Computed values

## Sr2ZnBiN (#11), at 300 K
r2SCAN+rVV10 results
cubic anharmonicity of the forces at classical thermal amplitudes as a percentage of the harmonic term: 20
percent of heat-carrying phonon scattering due to four-phonon processes: 7
off-diagonal contribution to lattice thermal conductivity in percent: 4

## scottyite (BaCu2Si2O7), at 600 K
r2SCAN results
cubic anharmonicity of the forces at classical thermal amplitudes as a percentage of the harmonic term: 21
percent of heat-carrying phonon scattering due to four-phonon processes: 17
off-diagonal contribution to lattice thermal conductivity in percent: 32

## CaMg2As2 (#164), at 300 K
r2SCAN results
cubic anharmonicity of the forces at classical thermal amplitudes as a percentage of the harmonic term: 18
percent of heat-carrying phonon scattering due to four-phonon processes: 7
off-diagonal contribution to lattice thermal conductivity in percent: 1

## tetragonal In2S3, at 300 K
r2SCAN results
cubic anharmonicity of the forces at classical thermal amplitudes as a percentage of the harmonic term: 19
percent of heat-carrying phonon scattering due to four-phonon processes: 8
off-diagonal contribution to lattice thermal conductivity in percent: 12

## double perovskite Ba2ScNbO6, at 600 K
r2SCAN results
cubic anharmonicity of the forces at classical thermal amplitudes as a percentage of the harmonic term: 20
percent of heat-carrying phonon scattering due to four-phonon processes: 15
off-diagonal contribution to lattice thermal conductivity in percent: 18

## Ba2CaAl2As4 (#12), at 600 K
r2SCAN+rVV10 results
cubic anharmonicity of the forces at classical thermal amplitudes as a percentage of the harmonic term: 27
percent of heat-carrying phonon scattering due to four-phonon processes: 12
off-diagonal contribution to lattice thermal conductivity in percent: 9

## Mg2Zn3SeS4 (#119), at 600 K
r2SCAN results
cubic anharmonicity of the forces at classical thermal amplitudes as a percentage of the harmonic term: 29
percent of heat-carrying phonon scattering due to four-phonon processes: 22
off-diagonal contribution to lattice thermal conductivity in percent: 5

## RhTe6Br3 (#167), at 300 K
r2SCAN+rVV10 results
cubic anharmonicity of the forces at classical thermal amplitudes as a percentage of the harmonic term: 18
percent of heat-carrying phonon scattering due to four-phonon processes: 14
off-diagonal contribution to lattice thermal conductivity in percent: 9